Calculated properties

1. interstitial H near the Al2SiO5/GaN(0001) interface, depth 2.8 Å in amorphous Al2SiO5 from interface 2 (N-polar (000-1) GaN/a-Al2SiO5), q = +1: bonded to 1 O, q = -1: bonded to 1 Al: TASK (remark: one site in one model; a metastable level in HSE06; not converged with the cell's size; the same calculation in HSE06 missed its lab check) thermodynamic charge transition level ε(0/-1) referenced to the GaN valence band maximum 1.36 eV
2. bare Ir(111) surface, ordered monolayer of the phosphonic acid C12H24F3O3P (R-PO(OH)2 → RPO3H* + ½ H2, R = 12,12,12-trifluorododecyl), Γ = 4.49 molecules nm⁻², 2/cell: rev-vdW-DF2 (remark: this kind of calculation missed its lab check) monolayer thickness (top atom of the uncoated surface to top atom of the molecules, excluding H) 16.7 Å
3. an As vacancy near the interface of Al2O3 on As-terminated GaAs(001), 3.6 Å into the GaAs from interface 1, the upper As-terminated (001) face of GaAs against Al2O3, at a site bonded to 4 Ga: HSE06 (remark: one site in one model; the defect moves or rebonds away from this site) net spin moment, q = -3 0.00 μB, d_min(Ga–Ga) across the vacancy, q = -3 2.46 Å
4. an As vacancy near the interface of pseudomorphic In0.5Ga0.5As on InP(001), 6.6 Å into the In0.5Ga0.5As from interface 1, at a site bonded to 2 Ga + 2 In: HSE06 (remark: one site in one model; one charge is only metastable; this method missed its lab check) thermodynamic charge transition level ε(+2/+1) referenced to the InP valence band maximum -0.08 eV, (+2/+1) charge transition level below the CBM of InP 1.41 eV, thermodynamic charge transition level ε(+1/0) referenced to the In0.5Ga0.5As valence band maximum 0.78 eV, (+1/0) charge transition level below the CBM of In0.5Ga0.5As -0.27 eV, thermodynamic charge transition level ε(+1/0) referenced to the InP valence band maximum 1.25 eV, (+1/0) charge transition level below the CBM of InP 0.07 eV
5. clean Ru(0001) surface, band of the symmetric W-F stretch of F bonded to Ru and W (one mode per cell) at the reacting site before the step WF4* → WF3* + F* (earlier: WF6 dissociates at its bond to F, then the fragment gives F to the face), slab model with a cell area of 1.0 nm²: rev-vdW-DF2 (remark: such values missed their lab check in r2SCAN+rVV10) band position (harmonic approximation) 535 cm⁻¹
6. aqueous reaction H2O + [SiF3(OAl(OH)3)]⁻ → SiF3(OH) + [Al(OH)4]⁻, undissociated solutes at 1 mol L⁻¹ in pure water, no explicit solvent molecules: DLPNO-CCSD(T)/CBS//B3LYP-D4 plus ωB97M-V/SMD solvation (remark: checked against only a few measurements) free energy of reaction ΔG_r (T = 25 °C) 42.7 kJ mol⁻¹
7. bare wurtzite ZnO(10-10), ordered monolayer of the thiol C11H24OS (R-SH → RS* + H*, R = 11-hydroxyundecyl, H* on a surface anion), 4.47 molecules per nm², 3 per cell: rev-vdW-DF2 (remark: this kind of calculation missed its lab check) monolayer thickness (top atom of the uncoated surface to top atom of the molecules, excluding H) 13.7 Å
8. a-In–Ga–Zn–O with cation ratio In:Ga:Zn = 4:1:1, O atom (of a hydroxyl; neighbours Zn at 2.06 Å (which has 4 O), Zn at 2.15 Å (4 O), In at 2.25 Å (6 O); H at 0.973 Å; 0.97 Å from the defect) at interstitial H (charge +1; as a hydroxyl; nearest metals Zn at 2.4 Å, Zn at 2.5 Å, In at 2.6 Å, Ga at 2.6 Å and Ga at 2.8 Å), convolved with a 1 eV broadening function, energies calibrated on the observed peak of ZnO: r2SCAN with a full core hole (remark: not checked against measurements; a learned potential made the glass) O K-edge absorption cross section at the 1st of 2 peaks 1.60 Mb, O K-edge absorption cross section at the 2nd of 2 peaks 1.10 Mb
9. reaction Al(CH3)3* → Al(CH3)2* + CH3* on Al-terminated Al3Ti(110) precovered with 3.6 N(CH3)2 per nm², periodic surface cell of 1.4 square nanometres: RPBE//rev-vdW-DF2 (remark: an adsorbed state may be short-lived; it may split as it lands; the layer rearranges into a higher form than its reference, and a lower one may exist; the barrier may be far too high, as the top wasn't joined to the reactant; no saddle, as the path falls straight to the products; further bonds break past the saddle; the reactant is unbound in this method, so this means little) energy barrier of the proposed pathway from the adsorbed reactant 1.67 eV
10. single free-standing layer of hexagonal BN, one impact of a neutral 25 eV F atom, incident along the normal, on a line that passes 0.71 Å from B at the top and 0.73 Å from N at the top, slab at 0 K, at the moment of the greatest force on the projectile: r2SCAN+rVV10 on r2SCAN geometries (remark: not checked against measurements; one trajectory, not a mean) potential energy with respect to the substrate at rest and the projectile at infinite separation 11.90 eV
11. NbSi2 (niobium disilicide) [P6222, No. 180], niobium-site copper: r2SCAN (remark: not checked against measurements) dissolution energy of Cu with elemental bulk Cu and Nb as reference states 3.59 eV
12. the reactant complex of the gas-phase ligand exchange Ti(N(CH3)2)3Cp + AlCl3 → Ti(N(CH3)2)3Cl + AlCpCl2, singlet: PW6B95-D3(BJ)//ωB97X-D3(BJ) (remark: not checked against measurements) ΔH_298 with respect to the isolated reactants -183.1 kJ mol⁻¹
13. monoclinic HfO2 [P21/c], C on O's site next to Sr on Hf's site, charge +2, on the O site with 3 Hf at 2.04 to 2.14 Å, atom: Sr with 7 O at 2.27 to 3.00 Å, part of the defect: r2SCAN ΔSCF (remark: such values missed their lab check, which had only other elements) Sr 3d core-level binding energy shift relative to substitutional Sr on the Hf site in charge state -2 2.27 eV, initial-state Sr 3d binding-energy shift with respect to the Sr_Hf defect with charge -2 2.22 eV, final-state contribution to the Sr 3d core-level shift relative to Sr on the Hf site in charge state -2 0.05 eV
14. In dangling bond (back-bonded to two P and one O) near the HfO2/In-terminated InP(001) interface, bottom cation-terminated (001) InP/HfO2 interface #2, site 1.0 Å into InP: HSE06 (remark: one site in one model; the carrier is trapped on other atoms nearby; a charge may be bound only by the small cell; this method missed its lab check) isotropic 115In hyperfine parameter at the most spin-polarized atom in charge state 0 3916.4 MHz
15. dissociation of adsorbed Si3H8 into SiH3SiHSiH3* and H* on the Ru/Si-terminated (110) surface of CsCl-type RuSi at an O precoverage of 12.3 nm⁻², periodic surface cell of 0.97 square nanometres: r2SCAN+rVV10//rev-vdW-DF2 (remark: the same calculation in rev-vdW-DF2 missed its lab check on clean surfaces' barriers; the surface itself rearranges; the layer rearranges into a lower form than its reference; an adsorbed state may be short-lived; it may split as it lands; the layer has a lower arrangement that the search missed; the barrier may be too high, as the path starts above the reactants' lowest state; counts from the reactant's rearranged layer; the top may be too high, as its layer is in a higher form than the reactant's; the search may have missed a lower arrangement of the layer; may include a further rebuilding of the surface; a lower path, on which other bonds change too, may exist) energy barrier for the surface reaction from the adsorbed initial state 0.66 eV
16. monoclinic gallia, nitrogen–calcium complex (N_O–Ca_Ga), charge +3, spin 1/2, on the O site with 3 Ga at a mean 1.91 Å and the Ga site with 6 O at a mean 2.00 Å, about C1 symmetry, nucleus: O with 1 N at 1.33 Å and 1 Ga at 2.02 Å, 1.33 Å from the atom with the most spin: HSE06 ¹⁷O A-tensor eigenvalue of smallest magnitude 11.3 MHz, ¹⁷O A-tensor eigenvalue of intermediate magnitude 13.8 MHz, ¹⁷O A-tensor eigenvalue of largest magnitude -75.7 MHz, A_iso^core(¹⁷O) 22.3 MHz
17. amorphous In-Ga-Zn oxide (In:Ga:Zn = 2:1:1), In atom (with a share of the trapped electrons; neighbours O at 2.11, 2.13, 2.26, 2.42 and 2.47 Å; nearest metal In at 2.79 Å; 2.28 Å from the defect) at an O vacancy holding one H (charge -1; as H on metal; the missing O was bonded to 3 In and 1 Zn; nearest metals In at 1.8 Å, In at 2.1 Å, Zn at 2.2 Å, In at 2.3 Å and Ga at 3.2 Å): LAK ΔSCF on r2SCAN geometries (remark: not checked against measurements; a learned potential made the glass; it may ionize in a larger cell; metals trap two of the electrons, and in HSE06 such forms are almost never as stable as charge +1; without the cell's charged background, about 0.2 eV higher per unit of positive charge) In 3d BE shift vs. mean In BE of the defect-free film -0.54 eV
18. wurtzite gallium mononitride [P63mc, No. 186], vacancy–scandium complex (V_N–Sc_Ga), ground-state configuration in each charge state: DD-r2SCAN (remark: not checked against measurements) (+1/0) defect level above the top of the valence band 2.86 eV, pressure derivative of the (+1/0) level position above the valence-band maximum -4 meV/GPa, pressure coefficient of the energy separation from the (+1/0) level up to the CBM 41 meV/GPa
19. alpha-quartz silicon(IV) oxide [P3221, No. 154], hydrogen–vacancy complex (H_i–V_Si), total magnetic moment 0 μB for q = -1 and 1 μB for q = -2: DD-r2SCAN (remark: a lower electronic state was found; one charge is never the lowest (negative U); one vibration describes it poorly; such values missed their lab check) electron–phonon coupling strength (Huang–Rhys factor) in charge state -1, from the geometry of charge state -2 75, effective harmonic phonon energy of the q = -1 potential energy curve in the -1/-2 configuration coordinate diagram 50 meV, electron–phonon coupling strength (Huang–Rhys factor) in charge state -2, from the geometry of charge state -1 160, effective harmonic phonon energy of the q = -2 potential energy curve in the -1/-2 configuration coordinate diagram 32 meV
20. product complex of the gas-phase ligand exchange Sb(N(CH3)2)3 + BH3 → SbH(N(CH3)2)2 + BH2N(CH3)2, singlet state: PBE0-D3(BJ)//ωB97X-D3(BJ) (remark: not checked against measurements) ΔH_298 with respect to the isolated reactants -230.9 kJ mol⁻¹
21. a-In–Ga–Zn–O with cation ratio In:Ga:Zn = 2:3:1, O atom (bonded to 1 In, 2 Ga and 1 Zn at 1.86 to 2.33 Å), undefected host, quenched structure no. 7: LAK on r2SCAN geometries (remark: such values missed their lab check; a learned potential made the glass) ¹⁷O C_Q -2.87 MHz
22. HfSiO4 [I41/amd], La on Hf's site next to a vacancy of O, charge +2, spin 1/2, about C1 symmetry, nucleus: Si with 4 O at 1.61 to 1.65 Å, 2.88 Å from the atom with the most spin: r2SCAN on HSE06 geometries (remark: the defect's images may have set the spin's place; the isotropic part lacks core polarization) ²⁹Si isotropic hf coupling (A_xx + A_yy + A_zz)/3 12.4 MHz, silicon-29 dipolar hyperfine coupling constant (A∥ − A_iso)/2 -0.48 MHz
23. gas-phase abstraction by CH3 from the copper aminoalkoxide Cu(dmap)2, yielding Cu(CH3N(CH3)CHCH(CH3)O)(dmap) and CH4, dmap: 1-dimethylamino-2-propoxide: ωB97M-V//ωB97X-D3(BJ) (remark: this method missed its lab check on transition metals' reaction enthalpies) 298 K reaction enthalpy -79.1 kJ mol⁻¹, Gibbs free energy of reaction at 100 °C and 1 bar -80.4 kJ mol⁻¹, Gibbs free energy of reaction at 200 °C and 1 bar -80.0 kJ mol⁻¹, Gibbs free energy of reaction at 300 °C and 1 bar -79.5 kJ mol⁻¹, Gibbs free energy of reaction at 400 °C and 1 bar -78.8 kJ mol⁻¹
24. a shorted capacitor of wurtzite Al0.67Sc0.33N (0001) between Ru(0001) electrodes, 8 cation planes thick, ordered alloy with zigzag chains of the rarer cation, hcp Ru strained to fit the film, abrupt single-domain model, with 2/3 N added for each outermost cation at its top interface, at the top electrode: PBEsol with a finer k-mesh on r2SCAN+rVV10 geometries (remark: the same calculation in r2SCAN+rVV10 missed its lab check; includes any change in the interface's bonding) electron barrier with polarization pointing away from the electrode minus that with it pointing toward the electrode 0.23 eV